Simulation summary

We ran optB88-vdW//rev-vdW-DF2 on the reaction cyclo[CCH2CH2CHCHCH2CH2CH]* + O* → cyclo[CCH2CH2CHCHCH2CHCH]* + OH* on Rh(100) (remark: not checked against measurements) and found that its reaction energy (each species adsorbed separately) is -0.58 eV.
We ran RPBE//rev-vdW-DF2 on AlH(CH3)2* → AlH(CH3)* + CH3* over IrAl(110) terminated by Al and Ir, CH2CHCH2 precoverage 2.9 nm⁻² (surface cell area 1.02 nm²) (remark: this method puts whole depositions too far uphill; a bond is so stretched that an adsorbate may be little more than its pieces) and found that its reaction energy (each species adsorbed separately) is -0.31 eV.
We ran r2SCAN on r2SCAN+rVV10 geometries on the reaction W-O + HF → W-F + H-O of one molecule with one W-O bond in WO3 (amorphous) (typical W–O site, d = 1.69 Å, attacked W coordinated by 6 O, leaving O coordinated by 1 W) (remark: the same calculation in r2SCAN+rVV10 missed its lab check on reaction energies; a learned potential made the glass; its cells are open ones, with large voids; the search is unsure in glasses with a metal; the attacked bond doesn't fully break) and found that its reaction energy (from the free gas and the empty glass, negative if favourable) is -0.10 eV.
We ran RPBE//rev-vdW-DF2 on the surface reaction CH3CH(ads) + O(ads) → CH3C(ads) + OH(ads) on Ir(100) (remark: not checked against measurements) and found that its reaction energy (each species adsorbed separately) is -0.81 eV.
When the reaction Si-O + HCl → Si-Cl + H-O of one molecule with one Si-O bond in Zn2SiO4 (amorphous) (local environment of one typical 1.61 Å bond: 4 O around the attacked Si, 1 Si and 2 Zn around the leaving O, whose remaining bonds make 108° and 143° with that bond) is calculated with rev-vdW-DF2 on r2SCAN+rVV10 geometries (remark: the same calculation in r2SCAN+rVV10 missed its lab check on reaction energies; a learned potential made the glass; other bonds change too; the search is unsure in glasses with a metal; the molecule falls apart with no barrier; the attacked bond doesn't fully break; includes a lasting rearrangement of the glass), the reaction energy (from the free gas and the empty glass, negative if favourable) is 1.12 eV.
We ran rev-vdW-DF2//r2SCAN+rVV10 on the etch step (*Sb)2(*SbF)GaF → the surface without it + GaF(g) (GaF leaving; once the site has reacted with 1 F2) on (110)-oriented GaSb with a clean surface (1.58 nm² surface cell) (remark: not checked against measurements; it's only for a move to another site) and found that its reaction energy (to the adsorbed products, before desorption) is 0.53 eV.
We ran RPBE//rev-vdW-DF2 on AlH(CH3)2Cl* → AlH(CH3)2* + Cl*, Al/Cu-terminated η2-CuAl(001), axes b < c < a (remark: this method puts whole depositions too far uphill) and found that its reaction energy (each species adsorbed separately) is 0.08 eV.
We ran rev-vdW-DF2 on the reaction MoH2Cp2* + H* → MoH2(Cp)* + CpH* on Mo(110) (remark: this method puts whole depositions too far uphill; an adsorbate's ring lies on the surface, and has nearly left its metal) and found that its reaction energy (each species adsorbed separately) is 0.37 eV.
When decomposition of CHCC* to CH* + C2* on D0₂₃-structured (I4/mmm) ZrAl3(110) with Al termination is calculated with r2SCAN+rVV10//rev-vdW-DF2 (remark: not checked against measurements), the reaction energy (each species adsorbed separately) is 0.45 eV.
We ran HSE06-D3(BJ)//r2SCAN+rVV10 on the reaction O-AlMe(OiPr)* + NH3 → O-AlMe(NH2)* + iPrOH (co-reactant's ligand exchange; following O-H* + AlMe2(OiPr) → O-AlMe(OiPr)* + CH4; the grafted Al is bonded to one O and one OH of the surface) on low-cristobalite SiO2(101) carrying 4.9 single (Q³) SiOH groups per 100 Å² (1.63 nm² supercell) (remark: not checked against measurements) and found that its reaction energy (from the separated reactants to the separated products, at the best site found) is 0.79 eV and its reaction energy (from the separated reactants to the adsorbed products, before desorption) is -0.24 eV.
When the reaction Al(N(CH3)2)2(dmap)* → Al(N(CH3)2)(dmap)* + N(CH3)2* on Al-terminated NiAl(100) (dmap: 1-dimethylamino-2-propoxide) is calculated with optB88-vdW//rev-vdW-DF2 (remark: this method puts whole depositions too far uphill), the reaction energy (each species adsorbed separately) is -0.40 eV.
When the etch step *Y + *OH + HF(g) + NH3(g) → *Y-F + H2O(g) + NH3(g) (HF turning OH into H2O, with NH3 as the proton's relay) on hydroxylated bixbyite Y2O3(111), with 3.1 bridging OH per nm² (1.94 nm² surface cell) is calculated with HSE06-D3(BJ)//r2SCAN+rVV10 (remark: not checked against measurements), the reaction energy (from the separated reactants to the separated products) is -0.58 eV.
We ran rev-vdW-DF2 on the SiH2I2* → SiH2I* + I* step on CsCl-type RuSi(110) with Ru/Si termination and a CO precoverage of 6.2 nm⁻² (surface cell area 0.97 nm²) (remark: not checked against measurements; it may split as it lands) and found that its reaction energy (each species adsorbed separately) is -0.98 eV.
We ran optB88-vdW//rev-vdW-DF2 on the reaction SiCl* → Cl* + Si* on Co/Si-terminated CoSi2(110) (remark: not checked against measurements) and found that its reaction energy (each species adsorbed separately) is 0.31 eV.
When the reaction Al(acac)(CH3)2* → Al(CH3)2* + acac* on Ni(111) (acac: acetylacetonate) is calculated with RPBE//rev-vdW-DF2 (remark: this method puts whole depositions too far uphill; a pose with a barely broken bond is lower), the reaction energy (each species adsorbed separately) is 0.62 eV.
We ran rev-vdW-DF2 on the reaction AlI3* + CuI* → AlI4* + Cu* on Al/Cu-terminated θ-CuAl2(101) (remark: this method puts whole depositions too far uphill) and found that its reaction energy (each species adsorbed separately) is 0.80 eV.
We ran RPBE//r2SCAN+rVV10 on the reaction SiH3* + H* → SiH2* + H2(g) (elimination from an adsorbed fragment; the group's H leaves with the other site's H) at the two atoms of one dimer (Si-SiH3 and Si-H) on otherwise H-saturated 3C-SiC(001)-2×1 slab (1.52 nm² surface cell) (remark: not checked against measurements) and found that its reaction energy (to the separated products, at the best site found) is 1.62 eV.
When the reaction C2H5* → H* + C2H4(g) (β-hydride elimination; the group's β H atom goes to a surface N atom that is three or more bonds from its site) at two bonded surface atoms (In-C2H5 and N-H) on otherwise clean InN(10-10) (1.61 nm² cell) is calculated with r2SCAN+rVV10 (remark: not checked against measurements), the reaction energy (to the separated products) is 0.61 eV, the reaction energy (to the adsorbed products, before desorption) is 0.09 eV and the desorption energy of the gaseous product is 0.53 eV.
When the reaction Si-O + NH3 → Si-NH2 + H-O of one molecule with one Si-O bond in amorphous ZrSiO4 (at one 1.68 Å bond picked as typical, with the attacked Si bonded to 4 O, and the leaving O to 2 Si and 1 Zr at angles of 87° and 123° to the bond) is calculated with r2SCAN on r2SCAN+rVV10 geometries (remark: the same calculation in r2SCAN+rVV10 missed its lab check on reaction energies; a learned potential made the glass; other bonds change too; the search is unsure in glasses with a metal), the reaction energy (from the free gas and the empty glass, negative if favourable) is 1.25 eV.
When Si2H6* → 2 SiH3* over the (111) face of C54-structured TiSi2, Si-terminated and bearing 1.7 C6H6 per nm² (surface cell area 1.82 nm²) is calculated with r2SCAN+rVV10//rev-vdW-DF2 (remark: not checked against measurements; an adsorbed state may be short-lived; it may split as it lands), the reaction energy (each species adsorbed separately) is -0.35 eV.
We ran r2SCAN on r2SCAN+rVV10 geometries on the reaction Nb-O + HF → Nb-F + H-O of one molecule with one Nb-O bond in Nb2O5 (amorphous) (attack on the Nb of an NbO6 unit at one 3.99 Å bond chosen for a low saddle point, leaving O shared by 2 Nb at 55° and 167° to that bond) (remark: the same calculation in r2SCAN+rVV10 missed its lab check on reaction energies; a learned potential made the glass; other bonds change too; the search is unsure in glasses with a metal; the molecule falls apart with no barrier; the attacked bond doesn't fully break; counted from a lower form of the glass) and found that its reaction energy (from the free gas and the empty glass, negative if favourable) is -1.32 eV.
When the reaction Zn-O + H2 → Zn-H + H-O of one molecule with one Zn-O bond in amorphous ZnSnO3 (at one 2.07 Å bond picked for a low transition state, with the attacked Zn bonded to 4 O, and the leaving O to 3 Zn and 1 Sn at angles of 97°, 111° and 125° to the bond) is calculated with r2SCAN+rVV10 (remark: this method missed its lab check on reaction energies; a learned potential made the glass; the search is unsure in glasses with a metal; reducing the cations instead may be far more favourable; includes a lasting rearrangement of the glass), the reaction energy (from the free gas and the empty glass, negative if favourable) is 0.54 eV.
We ran RPBE//rev-vdW-DF2 on the reaction Al(CH3)2Cl2* + RuCl(CO)3* → Ru(CH3)Cl(CO)3* + Al(CH3)Cl2* on Al/Ru-terminated RuAl(110) (remark: this method puts whole depositions too far uphill; a bond is so stretched that an adsorbate may be little more than its pieces) and found that its reaction energy (each species adsorbed separately) is -0.63 eV.
We ran rev-vdW-DF2 on the reaction Pt(Cp)* → Pt* + (Cp)* on Pt(111) (remark: this method puts whole depositions too far uphill) and found that its reaction energy (each species adsorbed separately) is 0.04 eV.